crystal; case; theory; remark; result
β-Ga2O3; hydrogen–nitrogen defect pair (H_i–N_O), charge +1, spin 1/2, on the O site with 3 Ga at a mean 1.87 Å, about C1 symmetry, nucleus: Ga with 4 O at 1.81 to 1.88 Å, 3.4 Å from the atom with the most spin; HSE06 hybrid DFT; "this charge is never the stable one; the isotropic part lacks core polarization"; "isotropic hf interaction constant a of ⁶⁹Ga -6.59 MHz; b(⁶⁹Ga) (axial hf term, A∥ = a + 2b) 0.38 MHz"
clean (0001) surface of ruthenium; "(cyclopentadienyl)tris(dimethylamido)hafnium adsorbed on a full inhibitor layer of aniline (bound by aniline → C6H6N* + ½ H2; 1.9 per nm²), 1.57 nm² cell"; transition-state theory on r2SCAN+rVV10; "not checked against measurements; with estimated vibrations"; "molecular desorption activation energy from the local Arrhenius slope at 250 °C 1.05 eV; log10 of the pre-exponential factor for molecular desorption in s⁻¹ at 250 °C 19.1; 150 °C rate constant for desorption as the intact molecule, as log10(k/s⁻¹) 6.6; 250 °C rate constant for desorption as the intact molecule, as log10(k/s⁻¹) 9.0; 350 °C rate constant for desorption as the intact molecule, as log10(k/s⁻¹) 10.6"